When the mean line of the regular O atoms 3 to 5.5 Å from the metal in the amorphous Al2O3 in a stack of Mo(110)/a-Al₂O₃/Mo(110) (+6.2 O/nm²) is calculated with LAK ΔSCF on r2SCAN geometries (remark: one small model of the interface; the stack has a lower, rebuilt form; the oxide's binding energies are probably too high), the core-level O 1s binding energy (from the Fermi level, calibrated to one measured line) is 531.96 eV.
When an O atom (bonded to 4 Al at 1.79 to 2.16 Å; 3.9 Å into the amorphous Al2O3 from the electrode's outer plane) in a stack of amorphous Al₂O₃ film with TiN(001) top and bottom electrodes and 5.2 × 10¹⁴ cm⁻² of extra oxygen is calculated with LAK ΔSCF on r2SCAN geometries (remark: atoms' shifts narrowly missed their lab check; one small model of the interface; the stack has a lower, rebuilt form; the oxide's binding energies are probably too high), the core-level O 1s binding energy (from the Fermi level, calibrated to one measured line) is 531.80 eV.
When a surface O atom (bonded to Si, and to Zr of the adsorbate; 0.1 Å above the adsorbate-free surface's top heavy atom) beside reacted ZrCp(NMe2)3 (turned into C11H24N3Zr (with H from the slab, on O)) on hydroxylated α-cristobalite SiO₂(101) (single silanols, 4.9 OH/nm²) (coverage 0.61 per nm²) is calculated with r2SCAN ΔSCF on r2SCAN+rVV10 geometries (remark: its lab check passed, but had no case like this; other products may be lower), the core-level O 1s binding energy (from the vacuum level of the adsorbate-free surface, calibrated to one measured line) is 536.13 eV, the core-level O 1s binding-energy shift (relative to the substrate's own line) is -1.84 eV, the initial-state part of the O 1s shift (relative to the substrate's own line) is -1.04 eV and the final-state (screening) part of the O 1s shift (relative to the substrate's own line) is -0.80 eV.
We ran RPBE ΔSCF on r2SCAN+rVV10 geometries on an O atom (in C5MoO5; bonded to C and Mo; one of 2 alike) of reacted Mo(CO)6 (split into C5MoO5 (on Ir and O) and CO (on Ir)) on Ir(111)-(2×2) with 0.25 ML of O in fcc sites (coverage 0.98 per nm²) (remark: its lab check passed, but had no case like this; other products may be lower) and found that its core-level O 1s binding energy (from the Fermi level, calibrated to one measured line) is 530.94 eV.
When the mean line of the regular O atoms 3 to 5.5 Å from the metal in the amorphous SiO2 in a stack of W(110)/a-SiO₂/W(110) (+1.8 O/nm²) is calculated with LAK ΔSCF on r2SCAN geometries (remark: one small model of the interface; the stack has a lower, rebuilt form; the oxide's binding energies are probably too high), the core-level O 1s binding energy (from the Fermi level, calibrated to one measured line) is 532.67 eV.
We ran PBEsol ΔSCF on r2SCAN+rVV10 geometries on an O atom (bonded to H and C, and to Ti of the surface; donating an H bond to N) of intact adsorbed iPrOH on clean TiN(100) slab (coverage 0.86 per nm²) (remark: its lab check passed, but had no case like this; the hole is probably overscreened in this small cell) and found that its core-level O 1s binding energy (from the Fermi level, calibrated to one measured line) is 534.06 eV.
When a surface O atom (bonded to Zn, and to Ta of the adsorbate; 0.3 Å below the adsorbate-free surface's top heavy atom) beside the adsorbed product of the step Ta(NMe2)5 → Ta(NMe2)4* + NMe2* on bare a-InGaZnO₄ (coverage 0.86 per nm²) is calculated with PBEsol ΔSCF on r2SCAN+rVV10 geometries (remark: its lab check passed, but had no case like this; one small patch, and a learned potential made the glass; the product may have lower forms), the core-level O 1s binding energy (from the vacuum level of the adsorbate-free surface, calibrated to one measured line) is 535.78 eV and the core-level O 1s binding-energy shift (relative to the substrate's own line) is -0.31 eV.
We ran r2SCAN ΔSCF on r2SCAN+rVV10 geometries on an O atom (bonded to C, and to Ru of the surface; one of 2 alike) of intact adsorbed RuCpEt(CO)2 on bare (0001)-oriented ruthenium surface (coverage 0.99 per nm²) (remark: its lab check passed, but had no case like this; at best metastable, as a reacted form is lower) and found that its core-level O 1s binding energy (from the Fermi level, calibrated to one measured line) is 530.85 eV.
When a surface O atom (bonded to 2 Al; 3.7 Å below the adsorbate-free surface's top heavy atom) beside reacted HF (split into F (on Al) and H (on O)) on bare a-Al₂O₃ (coverage 0.90 per nm²) is calculated with HSE06 ΔSCF on r2SCAN+rVV10 geometries (remark: its lab check passed, but had no case like this; one small patch, and a learned potential made the glass; other products may be lower), the core-level O 1s binding energy (from the vacuum level of the adsorbate-free surface, calibrated to one measured line) is 535.50 eV and the core-level O 1s binding-energy shift (relative to the substrate's own line) is -1.33 eV.
When a surface O atom (bonded to 2 Hf, and to Hf of the adsorbate; level with the adsorbate-free surface's top heavy atom) beside the adsorbed product of the step Hf(NEtMe)4 → Hf(NEtMe)3* + NEtMe* on clean m-HfO₂(1̄11) (coverage 0.76 per nm²) is calculated with r2SCAN ΔSCF on r2SCAN+rVV10 geometries (remark: its lab check passed, but had no case like this; the product may have lower forms), the core-level O 1s binding energy (from the vacuum level of the adsorbate-free surface, calibrated to one measured line) is 535.39 eV, the core-level O 1s binding-energy shift (relative to the substrate's own line) is -0.09 eV, the initial-state part of the O 1s shift (relative to the substrate's own line) is -0.18 eV and the final-state (screening) part of the O 1s shift (relative to the substrate's own line) is 0.09 eV.
When an O atom (bonded to 2 Hf at 2.00 to 2.03 Å and 1 Ti at 2.15 Å; 2.9 Å from the defect's centre; 2.1 Å into the monoclinic HfO2(001) from the electrode's outer plane) at interstitial N (0.4 Å outside the electrode's outer plane) in a stack of Ti₃AlC(001)/monoclinic HfO₂(001)/Ti₃AlC(001) is calculated with LAK ΔSCF on r2SCAN geometries (remark: atoms' shifts narrowly missed their lab check; one small model of the interface; the stack's own moments are left out; the oxide's binding energies are probably too high), the core-level O 1s binding energy (from the Fermi level, calibrated to one measured line) is 530.83 eV.
When the fluorinated rutile SnO₂(110) surface (4.7 terminal F/nm², 4.7 bridging F/nm²) is calculated with HSE06 ΔSCF on r2SCAN+rVV10 geometries (remark: its lab check passed, but had no case like this), the core-level O 1s binding energy (interior line, about 7 Å deep, from the vacuum level, calibrated to one measured line) is 538.75 eV.
When an O atom (in C3H5O2; bonded to C, and to Zr of the surface) of reacted EtCOOH (split into C3H5O2 (on Zr) and H (on O)) on hydroxyl-covered monoclinic ZrO₂(1̄11) with a bridging OH density of 4.5 × 10¹⁴ cm⁻² (coverage 0.75 per nm²) is calculated with HSE06 ΔSCF on r2SCAN+rVV10 geometries (remark: its lab check passed, but had no case like this; other products may be lower), the core-level O 1s binding energy (from the vacuum level of the adsorbate-free surface, calibrated to one measured line) is 536.13 eV and the core-level O 1s binding-energy shift (relative to the substrate's own line) is 1.50 eV.
When a surface O atom (bonded to 3 Cu; level with the surface's top heavy atom; one of 4 alike) of clean Cu₂O(111) slab is calculated with r2SCAN ΔSCF on r2SCAN+rVV10 geometries (remark: its lab check passed, but had no case like this; another termination may be more stable; the surface is metastable, as it has a lower form), the core-level O 1s binding energy (from the vacuum level, calibrated to one measured line) is 535.11 eV, the core-level O 1s binding-energy shift (relative to the substrate's own line) is -0.62 eV, the initial-state part of the O 1s shift (relative to the substrate's own line) is -0.70 eV and the final-state (screening) part of the O 1s shift (relative to the substrate's own line) is 0.08 eV.
We ran PBEsol ΔSCF on r2SCAN+rVV10 geometries on an O atom (bonded to C, and to 3 Co of the surface) of intact adsorbed MeCHO on bare Co(0001) (coverage 1.19 per nm²) and found that its core-level O 1s binding energy (from the Fermi level, calibrated to one measured line) is 531.64 eV.
When an O atom (bonded to H and C, and to Ta of the surface) of intact adsorbed MeOH on clean, distorted cubic TaN(100) surface (coverage 0.65 per nm²) is calculated with PBEsol ΔSCF on r2SCAN+rVV10 geometries (remark: its lab check passed, but had no case like this; the thin slab distorts; the surface is metastable, as it has a lower form; the slab is probably too thin, so it may be 0.4 eV off), the core-level O 1s binding energy (from the Fermi level, calibrated to one measured line) is 534.50 eV.
We ran HSE06 ΔSCF on r2SCAN+rVV10 geometries on an O atom (bonded to 2 Si of the surface) of reacted O3 (split into O (on Si) and O2 (on Ge and Si)) on Si0.5Ge0.5(100)-(2×1), with one H on each dimer atom (coverage 0.82 per nm²) (remark: one random arrangement of the alloy; other products may be lower) and found that its core-level O 1s binding energy (from the vacuum level of the adsorbate-free surface, calibrated to one measured line) is 535.87 eV.
We ran PBEsol ΔSCF on r2SCAN geometries on an O atom (bonded to 4 Al at 1.77 to 2.22 Å; 5.4 Å into the amorphous Al2O3 from the electrode's outer plane) in a stack of amorphous Al2O3 between W(110) electrodes with 6.2 more O per nm² (remark: atoms' shifts narrowly missed their lab check; one small model of the interface; the stack has a lower, rebuilt form; the oxide's binding energies are probably too high) and found that its core-level O 1s binding energy (from the Fermi level, calibrated to one measured line) is 532.01 eV.
We ran PBEsol ΔSCF on r2SCAN geometries on an O atom (bonded to 2 Hf at 1.99 to 2.11 Å and 1 Ti at 2.11 Å; 2.1 Å into the amorphous HfO2 from the electrode's outer plane) in a stack of non-crystalline HfO₂ confined between the (001) faces of two TiN electrodes (remark: atoms' shifts narrowly missed their lab check; one small model of the interface; the stack has a lower, rebuilt form; the oxide's binding energies are probably too high) and found that its core-level O 1s binding energy (from the Fermi level, calibrated to one measured line) is 530.70 eV.
When an O atom (bonded to 1 Hf at 2.11 Å and 3 W at 2.12 to 2.18 Å; 2.8 Å from the defect's centre; 1.2 Å outside the electrode's outer plane) at a W vacancy (in the electrode's outer plane) in a stack of monoclinic HfO2(010) between W(110) electrodes with 5.6 more O per nm² is calculated with r2SCAN ΔSCF (remark: atoms' shifts narrowly missed their lab check; one small model of the interface; the oxide's binding energies are probably too high), the core-level O 1s binding energy (from the Fermi level, calibrated to one measured line) is 531.84 eV.
We ran r2SCAN ΔSCF on r2SCAN+rVV10 geometries on an O atom (in O4Ru; bonded to Ru, and to 2 Mo of the surface) of reacted RuO4 (split into O3Ru (on Mo) and O (on Mo)) on Mo(110), with half a layer of O in threefold hollows (2×1) (coverage 0.89 per nm²) (remark: its lab check passed, but had no case like this; other products may be lower) and found that its core-level O 1s binding energy (from the Fermi level, calibrated to one measured line) is 530.08 eV.
We ran HSE06 ΔSCF on r2SCAN+rVV10 geometries on an O atom (in CH4O2S, which has no bond to the surface; bonded to S) of reacted MeSO3H (split into CH4O2S (with no bond to the surface) and O (on Si)) on Si(100)-(2×1), with one OH and one H on each dimer, and every OH on the same side of the row (coverage 0.85 per nm²) (remark: its lab check passed, but had no case like this; other products may be lower) and found that its core-level O 1s binding energy (from the vacuum level of the adsorbate-free surface, calibrated to one measured line) is 535.33 eV.
When a surface O atom (bonded to H and Ti, and to Ti of the adsorbate; 0.3 Å above the adsorbate-free surface's top heavy atom) beside the adsorbed product of the step O-H* + O-Ti(NMe2)3* → (O)2Ti(NMe2)2* + HNMe2 (earlier: Ti(NMe2)4 binds at O-H and loses NMe2 as HNMe2) on hydroxylated anatase TiO₂ (001) facet with 4.7 singly coordinated OH groups per nm² (coverage 0.78 per nm²) is calculated with PBEsol ΔSCF on r2SCAN+rVV10 geometries (remark: its lab check passed, but had no case like this; the real surface's full reconstruction is left out; the product may have lower forms), the core-level O 1s binding energy (from the vacuum level of the adsorbate-free surface, calibrated to one measured line) is 537.33 eV and the core-level O 1s binding-energy shift (relative to the substrate's own line) is 1.65 eV.